Computed values

With PBEsol on HSE06 geometries, we obtain for the Ge$_{\mathrm{Zr}}$–Va$_{\mathrm{O}}$ center in m-ZrO$_2$ (charge -1, spin 1/2, on the O site with 3 Zr at a mean 2.09 Å, about C1 symmetry, nucleus: Zr with 6 O at 2.03 to 2.19 Å, 3.5 Å from the atom with the most spin) a ⁹¹Zr quadrupole coupling constant C$_Q$ of -65.0 MHz and a N↑ − N↓ in the atom's Voronoi cell of 0.080 electrons.